gaseous AlMe2(PH3), name: dimethyl(phosphine)aluminium
functional: binary-encounter-Bethe (BEB) theory on G0W0 levels//ωB97X-D3(BJ)
remark: this method missed its lab check
peak total electron-impact ionisation cross-section: 16.1 Å²

amorphous In-Ga-Zn oxide (In:Ga:Zn = 4:1:1), In atom (bonded to 6 O; 2.79 Å from the defect) at interstitial H (charge +1; as a hydroxyl; nearest metals Ga at 2.7 Å, Ga at 2.7 Å, In at 2.8 Å, In at 2.8 Å and In at 3.0 Å)
functional: DFT (r2SCAN)
remark: not checked against measurements; a learned potential made the glass; without the cell's charged background, about 0.2 eV higher per unit of positive charge; with the core hole its sign may differ
initial-state In 1s core-level binding energy shift relative to the In average in the defect-free film: 0.23 eV
initial-state In 1s core-level shift (CLS) from the same atom's binding energy in the pristine structure: 0.28 eV

hydroxylated (001) surface of anatase TiO₂ with 4.7 terminal OH groups per nm², Mo atom (bonded to 2 O and 2 Cl, and to O of the surface) of intact adsorbed MoO2Cl2, adsorption density 0.78 nm⁻²
functional: HSE06 ΔSCF on r2SCAN+rVV10 geometries
remark: not checked against measurements; the real surface's full reconstruction is left out; less sure, as electrons probably drifted into a level that the hole pulls down; less sure for a transition metal in a compound
Mo 3d5/2 core-level shift relative to Mo bonded to 2 O and 2 Cl in gas-phase MoO₂Cl₂: -0.92 eV

Al₄Sb₃As (space group #215), interstitial tungsten atom, atomically ordered alloy
functional: r2SCAN+rVV10 with HSE06 band edges
remark: a lower state may be missing; such peaks were too low in GaN
luminescence band maximum for radiative capture of a hole by the defect with charge 0: 0.69 eV

bare rutile GeO₂(110), ordered monolayer of the sulfonic acid C10H5F17O3S (R-SO3H → RSO3* + H*, R = 1H,1H,2H,2H-perfluorodecyl, H* on a surface anion), 1-molecule cell, 2.8 molecules/nm²
functional: rev-vdW-DF2
remark: sensitive to the slab's thickness
number of gauche defects in the tails: 0 per cell
mean molecule–substrate bond count: 2 per molecule
mean molecule–substrate oxygen–germanium bond distance: 2.05 angstrom

wurtzite Al₀.₇₅Sc₀.₂₅N alloyed with Mg and Si at 4.17% and 4.17% of the cation sites, respectively, cell relaxed to zero stress, single Al₃₂Sc₁₂Si₂Mg₂N₄₈ SQS, lowest-energy polarization inversion path found with no imposed uniformity, 48 f.u.
functional: r2SCAN+rVV10
V‡ per cation site: 22.69 Å^3
c/a (TS): 1.527
calculated bandgap (at the transition state): 3.14 eV

substitutional In on the P site near the interface of In₀.₅Ga₀.₅As grown pseudomorphically on InP(001), 2.1 Å from interface 1 on the InP side, site with 4 In neighbors
functional: hybrid DFT (HSE06)
remark: one site in one model; this method missed its lab check
position of the vertical +1 → 0 level above the top of the valence band of In₀.₅Ga₀.₅As: 0.38 eV
ionic relaxation energy in charge state 0 after a vertical transition from charge state +1: 0.23 eV
position of the vertical 0 → +1 level above the top of the valence band of In₀.₅Ga₀.₅As: -0.05 eV
ionic relaxation energy in charge state +1 after a vertical transition from charge state 0: 0.20 eV
1D configuration coordinate offset ΔQ, charge states +1/0: 3.5 amu^½ Å

a-HfO₂/1L-MoS₂ heterostructure, Hf atom (bonded to 6 O at 2.07 to 2.21 Å; 2.1 Å from the defect's centre; 5.3 Å into the amorphous HfO2 from the interface) at an O vacancy (charge 0; 5.1 Å into the amorphous HfO2 from the interface) in a stack
functional: r2SCAN ΔSCF on HSE06+D3(BJ) geometries
remark: atoms' shifts narrowly missed their lab check; one small model of the interface; the frozen core made Hf's shifts 21% too large in test molecules
hafnium 4f binding energy minus its average over the interior of the amorphous HfO₂ lacking the defect: -0.78 eV

excess bromine atom in a-TiSi, average over simulation cells
functional: DFT (r2SCAN)
remark: not checked against measurements; a site's energy may be too low, if the glass itself settled; a most stable site has a host atom moved to another place, and a lower one may have been missed; a saddle's energy may be too low, if the glass itself settled; an unconverged hop may be higher; the chain of hops may not join up in DFT; a learned potential made the glass
zero-point vibrational energy correction to the activation energy of diffusion: -0.01 eV

wurtzite AlN (space group P63mc), Hf on Al's site next to Zn on Al's site, charge -1, spin 1/2, about Cs symmetry, nucleus: N with 3 Al at 1.87 to 1.89 Å and 1 Hf at 2.13 Å, 2.13 Å from the atom with the most spin
functional: r2SCAN on HSE06 geometries
remark: rough, as it's sensitive to the k-mesh; in a test radical the isotropic part was over 25% off the all-electron value
¹⁴N isotropic hyperfine coupling constant: 8.09 MHz
axial part b of the ¹⁴N hyperfine interaction (A∥ = a_iso + 2b): 1.33 MHz

sphalerite-structure AlN:(In,La) with 4.17 at.% In and 4.17 at.% La relative to all cations, zero external stress, random alloy modelled by one Al₄₄In₂La₂N₄₈ SQS
functional: HSE06 on r2SCAN+rVV10 geometries
remark: not checked against measurements
E − Ewz: 46.3 meV per formula unit

OH-terminated amorphous InGaZnO₄ (6.9 OH nm⁻²), surface O atom (bonded to Ga, and to Si of the adsorbate; 0.4 Å above the adsorbate-free surface's top heavy atom) beside the adsorbed product of the step O-SiCl3* + H2O → O-SiCl2(OH)* + HCl (earlier: SiCl4 binds at O-H and loses Cl as HCl), adsorption density 0.86 nm⁻²
functional: r2SCAN+rVV10
remark: one small patch, and a learned potential made the glass; the surface is metastable, as it has a lower form; the product may have lower forms
O–Ga bond length: 1.80 angstrom
surface–adsorbate O–Si bond length: 1.59 angstrom

O interstitial in amorphous In-Ga-Zn-O (In:Ga:Zn = 1:3:6), site where the 0 charge state forms a peroxide anion, one O coordinated to three Zn at 1.92, 1.95 and 2.24 Å, the other to two Zn at 1.98 and 2.10 Å
functional: HISS
remark: a learned potential made the glass; not checked against measurements, and a related check on crystals missed; one site in one model; includes a lasting rearrangement of the glass
Ec − ε(2-/0): 1.82 eV
ε(2-/0) − Ev: 1.95 eV

Hf₀.₂₅Zr₀.₇₅O₂ with the monoclinic P21/c structure, Mg acceptors on 3.12% of the cation sublattice, O-site vacancies (1.56%) providing charge compensation, zero external stress, random alloy modelled by one Zr₂₄Hf₇MgO₆₃ SQS
functional: r2SCAN+rVV10
remark: not checked against measurements
VRH bulk modulus: 181 GPa
shear modulus (Voigt–Reuss–Hill average): 92 GPa

initially bare Ge(100), with buckled dimers (p(2×2)), after adsorbing 9.4 S per nm², 1.28 nm² cell
functional: RPBE//r2SCAN+rVV10
remark: a rebuilt layer, which a real surface needn't reach; r2SCAN+rVV10 missed its lab check on level shifts
change in vacuum level on surface modification, aligned to the potential in the slab interior: 1.30 eV

In-Zn-O in the amorphous phase (In:Zn at. ratio 1:1), In atom (bonded to 5 O; to 6 O without the defect; 3.99 Å from the defect) at an O vacancy holding two H (charge +2; as one H on metal and a hydroxyl; the missing O was bonded to 3 In; nearest metals In at 1.9 Å, In at 2.3 Å, In at 2.7 Å, Zn at 3.3 Å and Zn at 3.4 Å)
functional: DFT (r2SCAN)
remark: not checked against measurements; a learned potential made the glass; includes a lasting rearrangement of the glass; without the cell's charged background, about 0.2 eV higher per unit of positive charge; with the core hole its sign may differ
initial-state In 1s core-level binding energy shift relative to the In average in the defect-free film: 0.17 eV
initial-state In 1s core-level shift (CLS) from the same atom's binding energy in the pristine structure: 0.70 eV

amorphous 2:1:2 indium-gallium-zinc oxide, In atom (with a share of the trapped electrons; neighbours O at 2.15, 2.19, 2.20 and 2.57 Å; nearest metal In at 2.93 Å; 1.46 Å from the defect) at an O vacancy (charge 0; the missing O was bonded to 2 In and 1 Ga; nearest metals In at 1.5 Å, In at 2.0 Å, Ga at 2.1 Å, Ga at 3.2 Å and Zn at 3.4 Å)
functional: LAK on r2SCAN geometries
remark: such values missed their lab check, which had only other elements; a learned potential made the glass; the sign means little, as η is near 1
QCC C_Q for In-115: -254 MHz
EFG asymmetry parameter η: 0.85

isolated V adatom on the bare RuAl(110) surface
functional: transition-state theory on RPBE with rev-vdW-DF2's prefactor
remark: the same calculation in r2SCAN+rVV10 missed its lab check on barriers; functionals disagree on its spin
k_hop per path along the easiest direction (T = 25 °C): 7.5e-06 s⁻¹
k_hop per path along the easiest direction (T = 100 °C): 0.033 s⁻¹
k_hop per path along the easiest direction (T = 250 °C): 490 s⁻¹
k_hop per path along the easiest direction (T = 400 °C): 99000 s⁻¹

excess sulfur atom in a-WSi₂, averaged over amorphous models, bottleneck saddle of the minimum-barrier percolation path
functional: DFT (r2SCAN)
remark: a learned potential made the glass
closest host-atom distance from S: 2.13 angstrom
first-shell coordination number of S: 4

a free-standing (011) film of 8 cation layers cut from polar orthorhombic (Pca21) ZrO2, polar axis c, with 1 × (O replaced by NH) on each face per 38 Å² cell
functional: r2SCAN+rVV10
remark: not checked against measurements; it may have no barrier to the lower form; only metastable
effective CN in cation plane 1, counted from the surface toward which the polarization points: 5.3
effective CN in cation plane 2, counted from the surface toward which the polarization points: 6.5
effective CN in cation plane 3, counted from the surface toward which the polarization points: 6.3
effective CN in cation plane 4, counted from the surface toward which the polarization points: 6.2
effective CN in cation plane 5, counted from the surface toward which the polarization points: 6.6
effective CN in cation plane 6, counted from the surface toward which the polarization points: 6.8

bixbyite In₂O₃, boron on the oxygen site, q = +5, off-site relaxation to a geometry resembling B_i + neighboring vacancy
functional: HSE06 (partly with r2SCAN force constants) + T-matrix
remark: not checked against measurements; the defect's scattering is probably a little low; a charged defect's resonance can depend on the cell's size
lowest resonant phonon-scattering frequency, sharp or broad, from the scattering phase shifts: 2.2 THz

Ru(10-10) with 1.1×10¹⁴ Cl/cm² on its terrace, etch step *RuCl3 + *Cl → RuCl4(g) (the Ru is an adatom, and takes Cl from the terrace), surface area of 0.92 nm² per cell
functional: r2SCAN+rVV10
remark: not checked against measurements; r2SCAN+rVV10's magnetism here may be an artefact
activation energy: 0.54 eV

polar orthorhombic HfO₂ (space group #29), titanium on the hafnium site neighboring carbon on the oxygen site, charge -1, spin 1/2, on the O site with 3 Hf at a mean 2.10 Å, about C1 symmetry, nucleus: O with 4 Hf at 2.13 to 2.25 Å, 2.86 Å from the atom with the most spin
functional: hybrid DFT (HSE06)
remark: this charge is never the stable one; the electron may be partly the host's own
¹⁷O Fermi contact term: -9.69 MHz
uniaxial hyperfine constant b of the oxygen-17 nucleus (A∥ = a + 2b): -3.13 MHz
e²qQ/h for ¹⁷O: -1.22 MHz
EFG asymmetry parameter η: 0.55
site spin magnetisation (Voronoi-cell integration): 0.023 electrons
s-projected spin magnetization within the atom's PAW sphere: 0.001 electrons

Ga-Zn-O in the amorphous phase (Ga:Zn at. ratio 1:1), Ga atom (neighbours O at 1.77, 1.82 and 1.88 Å; H at 1.60 Å; nearest metal Zn at 2.93 Å; 1.59 Å from the defect) at an O vacancy holding one H (charge +1; as H on metal; the missing O was bonded to 2 Ga and 1 Zn; nearest metals Ga at 1.6 Å, Ga at 2.0 Å, Zn at 2.5 Å, Zn at 3.1 Å and Zn at 3.3 Å)
functional: DFT (r2SCAN)
remark: such values missed their lab check; a learned potential made the glass; the sign means little, as η is near 1
⁷¹Ga quadrupole coupling C_Q (eQV_zz/h): -12.9 MHz
EFG asymmetry parameter η: 0.94

HfZrO₄ (space group #7), strontium on the hafnium site neighboring silicon on the hafnium site, polar orthorhombic phase, Hf and Zr in alternate (001) planes, charge -1, spin 1/2, about C1 symmetry, nucleus: O with 2 Hf at 2.07 to 2.12 Å and 1 Zr at 2.15 Å, 2.56 Å from the atom with the most spin
functional: r2SCAN on HSE06 geometries
remark: this charge is never the stable one; in a test radical the isotropic part was over 25% off the all-electron value
¹⁷O Fermi contact term: -11.4 MHz
uniaxial hyperfine constant b of the oxygen-17 nucleus (A∥ = a + 2b): -9.58 MHz

alpha-Al2O3 (space group R-3c), Ga on Al's site next to La on Al's site, charge +1, spin 1/2, about C1 symmetry, nucleus: Ga with 5 O at 1.82 to 2.12 Å, part of the defect, 2.36 Å from the atom with the most spin
functional: DD-PBE0 on HSE06 geometries
remark: the isotropic part lacks core polarization
⁶⁹Ga isotropic hyperfine coupling: -58.9 MHz
axial hyperfine coupling constant b of ⁶⁹Ga (with A∥ = a + 2b): -2.27 MHz

Si(100)-(2×1), with one F on each dimer atom, C atom (bonded to 3 H and C; one of 3 alike) of intact adsorbed AlEt3, coverage 0.85 per nm²
functional: HSE06 ΔSCF on r2SCAN+rVV10 geometries
remark: its lab check passed, but had no case like this; at best metastable, as a reacted form is lower
binding energy Eb of the carbon 1s level with respect to the vacuum level of the surface without adsorbates (calibrated to one measured line): 289.37 eV

In-Zn-O in the amorphous phase (In:Zn at. ratio 1:5), Zn atom (bonded to 4 O at 1.98 to 2.19 Å), sample 3, generated by quenching, no defect introduced
functional: HSE06 on r2SCAN geometries
remark: such values missed their lab check; a learned potential made the glass
⁶⁷Zn C_Q: -18.0 MHz

the third transition state in the aqueous cleavage of the Zr-O bond of Zr(OH)3-OSi(OH)3 (a cluster model of a silicate of Zr) by HF with H3O⁺, 3 further explicit waters, etchant at 1 mol/L, its parts already together, a path on which the metal first binds the new group; at this point: Zr-O breaks
functional: ωB97M-V/SMD//B3LYP-D4
Wiberg bond index (WBI) for the Zr-O bond to the departing group: 0.08

In-Zn-O in the amorphous phase (In:Zn at. ratio 1:3), 81 O atoms, sample 5, generated by quenching, no defect introduced
functional: HSE06 on r2SCAN geometries
remark: such values missed their lab check; a learned potential made the glass
overall mean magnitude of the ¹⁷O NMR quadrupolar coupling C_Q: 2.48 MHz
mean abs(C_Q) of ¹⁷O (9 sites, O–metal CN = 3): 4.10 MHz
mean abs(C_Q) of ¹⁷O (68 sites, O–metal CN = 4): 2.28 MHz
mean abs(C_Q) of ¹⁷O (4 sites, O–metal CN = 5): 2.22 MHz

reaction 1/2 [Cu(iPr-amd)]2(g) + 1/2 Al(C2H5)3(g) → Cu(s) + 1/2 Al(iPr-amd)(C2H5)2(g) + 1/2 HiPr-amd(g) + 1/2 C2H4(g), HiPr-amd: N,N'-diisopropylacetamidine, iPr-amd: N,N'-diisopropylacetamidinate
functional: ωB97M(2) with measured sublimation enthalpies
remark: the same calculation in ωB97M-V missed its lab check
ΔH_rxn(298 K): -0.58 eV

(Li, P) co-doped layered hexagonal AlN with 4.17% Li and 4.17% P on the cation sites, layers held flat, zero external stress, random alloy modelled by one Al₄₄Li₂P₂N₄₈ SQS
functional: DFT (r2SCAN)
remark: the same calculation in HSE06 missed its lab check
calculated bandgap (counting any defect levels): 3.01 eV